Calculated properties

| formula | case | functional | result |
|---|---|---|---|
| first transition state in the aqueous cleavage of the Si-N bond of SiF2-NH in the ring SiF2NH(SiH2NH)3 (a cluster model of silicon nitride) by HF2⁻ | 3 further explicit waters, etchant at 1 mol/L, associative path; at this point: Si-F forms | ωB97M-V/SMD//B3LYP-D4 | WBI of the Si–N bond to the leaving group 0.79; IAO net charge q(Si) of the central atom 1.91 e; IAO partial charge of the leaving nitrogen atom -1.19 e; Wiberg index of the developing Si···F bond 0.16 |
| second transition state in the aqueous cleavage of the Si-N bond of SiF2-NH in the ring SiF2NH(SiH2NH)3 (a cluster model of silicon nitride) by F⁻ | 3 further explicit waters, etchant at 1 mol/L, associative path; at this point: H transfer | ωB97M-V/SMD//B3LYP-D4 | WBI of the Si–N bond to the leaving group 0.74; IAO net charge q(Si) of the central atom 1.84 e; IAO partial charge of the leaving nitrogen atom -1.19 e |
| Int-1 of aqueous Si–N bond breaking in the SiCN model cluster SiF3–N(CH3)2 by HF plus H3O⁺ | 3 further explicit waters, etchant at 1 mol/L, its parts already together, associative path; at this point: adduct | ωB97M-V/SMD//B3LYP-D4 | WBI of the Si–N bond to the leaving group 0.47; IAO net charge q(Si) of the central atom 2.06 e; IAO partial charge of the leaving nitrogen atom -0.49 e |
| wet-etch intermediate for aqueous cleavage of the Si-N bond in Si(OH)3-NHSiH3, a cluster representing silicon nitride, by HF | 2 further explicit waters, etchant at 1 mol/L, associative path; at this point: adduct | ωB97M-V/SMD//B3LYP-D4 | WBI of the Si–N bond to the leaving group 0.42; IAO net charge q(Si) of the central atom 1.90 e; IAO partial charge of the leaving nitrogen atom -0.95 e; Si-F WBO (newly formed bond) 0.52 |
| the first intermediate in the aqueous cleavage of the Si-N bond of SiF3-N(SiH3)2 (a cluster model of silicon nitride) by HF2⁻ | 4 further explicit waters, etchant at 1 mol/L, associative path; at this point: adduct | ωB97M-V/SMD//B3LYP-D4 | WBI of the Si–N bond to the leaving group 0.75; IAO net charge q(Si) of the central atom 1.98 e; IAO partial charge of the leaving nitrogen atom -1.33 e |
| intermediate in the aqueous cleavage of the Si-N bond of SiF3-N(SiH3)2 (a cluster model of silicon nitride) by acid hydrolysis with H3O⁺ | no further explicit waters, etchant at 1 mol/L, associative path; at this point: adduct | ωB97M-V/SMD//B3LYP-D4 | WBI of the Si–N bond to the leaving group 0.53; IAO net charge q(Si) of the central atom 2.04 e; IAO partial charge of the leaving nitrogen atom -1.09 e; Si-O WBO (newly formed bond) 0.43 |
| first intermediate, acid hydrolysis (H3O⁺, aq.) of the Si-N bond of SiF3-NHSi(OH)3, silicon nitride cluster | 3 further explicit waters, etchant at 1 mol/L, associative path; at this point: adduct | ωB97M-V/SMD//B3LYP-D4 | WBI of the Si–N bond to the leaving group 0.78; IAO net charge q(Si) of the central atom 2.01 e; IAO partial charge of the leaving nitrogen atom -1.22 e; Si-O WBO (newly formed bond) 0.36 |
| first transition state in the aqueous cleavage of the Si-N bond of Si(OPO(OH)2)(OH)2-NHSiH3 (a cluster model of nitride in phosphoric acid) by HF with HCl | 3 further explicit waters, etchant at 1 mol/L, its parts already together, associative path; at this point: Si-F forms and H transfer | ωB97M-V/SMD//B3LYP-D4 | WBI of the Si–N bond to the leaving group 0.56; IAO net charge q(Si) of the central atom 1.90 e; IAO partial charge of the leaving nitrogen atom -0.96 e; Wiberg index of the developing Si···F bond 0.15 |
| the first transition state in the aqueous cleavage of the Si-N bond of Si(OH)3-NHSiH3 (a cluster model of silicon nitride) by water | 4 further explicit waters, in pure water, associative path; at this point: Si-O forms | ωB97M-V/SMD//B3LYP-D4 | WBI of the Si–N bond to the leaving group 0.45; IAO net charge q(Si) of the central atom 1.83 e; IAO partial charge of the leaving nitrogen atom -0.94 e; Wiberg index of the developing Si···O bond 0.22 |
| the fourth intermediate in the aqueous cleavage of the Si-N bond of Si(NH2)F2-NHSiH3 (a cluster model of silicon nitride) by HO2⁻ (keeping its O-O bond) | 3 further explicit waters, etchant at 1 mol/L, associative path; at this point: adduct | ωB97M-V/SMD//B3LYP-D4 | WBI of the Si–N bond to the leaving group 0.42; IAO net charge q(Si) of the central atom 1.86 e; IAO partial charge of the leaving nitrogen atom -0.93 e |
| second intermediate (IM2) in Si-N bond cleavage by H3PO4(aq) in silicon nitride modeled as the cluster Si(NH2)3-NH2 | 4 further explicit waters, etchant at 1 mol/L, associative path; at this point: adduct | ωB97M-V/SMD//B3LYP-D4 | WBI of the Si–N bond to the leaving group 0.71; IAO net charge q(Si) of the central atom 1.74 e; IAO partial charge of the leaving nitrogen atom -1.00 e; Si-O WBO (newly formed bond) 0.72 |
| sixth transition state in the aqueous cleavage of the Si-N bond of Si(CH3)(NH2)2-NHSiH3 (a cluster model of SiCN) by H2F3⁻ | 3 further explicit waters, etchant at 1 mol/L, associative path; at this point: Si-N breaks | ωB97M-V/SMD//B3LYP-D4 | WBI of the Si–N bond to the leaving group 0.15; IAO net charge q(Si) of the central atom 1.77 e; IAO partial charge of the leaving nitrogen atom -0.99 e |